Simulation summary

Calculations on $\mathrm{P_{S}}$ in tetragonal (CH$_4$)(S$_8$) (#85) with r²SCAN+rVV10, against HSE06's band edges yield a donor ionization energy of 2.92 eV, an acceptor ionization energy of 1.99 eV, a distance of the deepest charge transition level from the closer band edge of 1.34 eV, a photon energy at the acceptor emission maximum of 1.87 eV and a classical capture barrier height in the configuration coordinate diagram of 7.33 eV. With r²SCAN+rVV10, against HSE06's band edges, we obtain for Ge on As's site in orpiment (As2S3) (P21/c) a donor ionization energy of 1.62 eV, an acceptor ionization energy of 1.16 eV, a distance of the deepest charge transition level from the closer band edge of 1.16 eV, a photon energy at the acceptor emission maximum of 0.94 eV and a classical capture barrier height in the configuration coordinate diagram of 0.36 eV. Calculations on $\mathrm{H_{i}}$ in monoclinic Sc$_2$TeI$_4$ (#12) with r²SCAN+rVV10, against HSE06's band edges yield a donor ionization energy of 0.67 eV, an acceptor ionization energy of 1.24 eV, a distance of the deepest charge transition level from the closer band edge of 0.67 eV and a formation energy of H_i⁺ at the VBM of 0.37 eV. Calculations on $\mathrm{N_{O}}$ in monoclinic ZrSi$_2$O$_6$ (#15) with r²SCAN, against HSE06's band edges yield a donor ionization energy of 5.67 eV, a distance of the deepest charge transition level from the closer band edge of 2.66 eV, an acceptor ionization energy of 2.66 eV, a classical capture barrier height in the configuration coordinate diagram of 1.67 eV and a photon energy at the acceptor emission maximum of 2.88 eV. With r²SCAN, against HSE06's band edges, we obtain for K on Ba's site in Ba2MgH2O2 (I4/mmm) a donor ionization energy of 2.28 eV, an acceptor ionization energy of 2.05 eV and a distance of the deepest charge transition level from the closer band edge of 2.05 eV. With r²SCAN, against HSE06's band edges, we obtain for $\mathrm{H_{i}}$ in orthorhombic indium(II) sulfide (#58) a donor ionization energy of 0.50 eV, a distance of the deepest charge transition level from the closer band edge of 0.50 eV, an acceptor ionization energy of 1.70 eV and a formation energy of H_i⁺ at the VBM of 0.11 eV. Calculations on $\mathrm{H_{i}}$ in orthorhombic BaYCuSe$_3$ (#63) with r²SCAN, against HSE06's band edges yield a donor ionization energy of 0.57 eV, an acceptor ionization energy of 1.24 eV and a distance of the deepest charge transition level from the closer band edge of 0.57 eV. With r²SCAN+rVV10, against HSE06's band edges, we obtain for $\mathrm{H_{i}}$ in tetragonal LiAgZnSnTe$_4$ (#82) a donor ionization energy of 0.45 eV, an acceptor ionization energy of 1.00 eV, a distance of the deepest charge transition level from the closer band edge of 0.45 eV and a formation energy of H_i⁺ at the VBM of 0.94 eV. Calculations on $\mathrm{H_{i}}$ in tetragonal CuHgBeAlTe$_4$ (#82) with r²SCAN, against HSE06's band edges yield a donor ionization energy of 1.35 eV, an acceptor ionization energy of 0.40 eV, a distance of the deepest charge transition level from the closer band edge of 0.40 eV and a formation energy of H_i⁺ at the VBM of 1.38 eV. Calculations on $\mathrm{Na_{Hg}}$ in monoclinic Hg$_2$Nb$_2$O$_7$ (#15) with r²SCAN, against HSE06's band edges yield a donor ionization energy of 3.02 eV, an acceptor ionization energy of 0.78 eV and a distance of the deepest charge transition level from the closer band edge of 0.78 eV. With r²SCAN, against HSE06's band edges, we obtain for $\mathrm{Be_{Al}}$ in triclinic In$_5$Al$_7$S$_{18}$ (#1) a donor ionization energy of 2.47 eV, an acceptor ionization energy of 1.00 eV, a distance of the deepest charge transition level from the closer band edge of 1.00 eV, a photon energy at the acceptor emission maximum of 1.87 eV and a classical capture barrier height in the configuration coordinate diagram of 1.12 eV. Calculations on $\mathrm{H_{i}}$ in tetragonal ScTiRh$_2$SbTe (#115) with r²SCAN, against HSE06's band edges yield a donor ionization energy of 0.47 eV, an acceptor ionization energy of 0.79 eV, a distance of the deepest charge transition level from the closer band edge of 0.47 eV and a formation energy of interstitial H⁺ with the Fermi level at the valence band maximum (H$_2$ gas reference) of 1.11 eV.